Simulation summary

crystal	space group	system	method	remark	result
NbSnS2Se2	P-3m1	-	r2SCAN+D3(BJ)+SOC	-	density of states within about 0.4 eV of the Fermi level 0.302 states/eV per atom
PdGaF6(010) surface	P-1	11.2 Å slab	DFT (PBEsol)	-	density of states within about 0.2 eV of the Fermi level 0.487 states/eV per atom
Ti12AgZn3	P4/mmm	-	r2SCAN meta-GGA	-	lattice constant a 4.015 Å; lattice constant c 16.13 Å
Ba6CaMg	I4/mmm	-	DFT (PBEsol)	-	bulk modulus 10 GPa
SrMg2YAu4	R-3m	neutral Au-on-Mg antisite, 32-atom cell	r2SCAN meta-GGA	doubtful: a reported test of magnetic order or of stability may not show what is said of it	largest shift of a host atom 0.971 Å
Ca2ZrSnN4	P2/m	Ca-site Sc (site 2 of 2), 1/8 substitution	HSE06 hybrid DFT	-	computed widest gap near the Fermi level 1.968 eV; computed gap between filled and empty levels 0.000 eV
YPtAuIn	F-43m	neutral Pt on the Y site, 32-atom supercell	DFT (PBEsol)	-	density of states within about 0.4 eV of the Fermi level 0.442 states/eV per atom
VRu3Si2	P4/mmm	-	HSE06 hybrid DFT	-	computed band gap 0.0 eV
Cd8ZrTi3O16	P2	-	HSE06 hybrid DFT	-	computed band gap 3.4 eV
LiO	C2/m	Li-site Mg, 1/24 substitution	mTASK	-	net spin moment of the cell 1 μB; largest spin moment on one atom 0.481 μB
Ga8PAs6Sb	Pm	neutral Ga vacancy (site 3 of 8), 32-site supercell, all Δμ = 0 relative to the elemental phases	DFT-LDA	doubtful: it includes the strain energy of another functional's geometry	defect formation energy 3.2 eV
Hg3Se2Te	Cc	Te-site Sb, 1/6 substitution	DFT (PBEsol)	-	substitution energy 0.9 eV